DFT results

* Hf5Ru11B4 in #83: r2SCAN net moment 0.00 μB/atom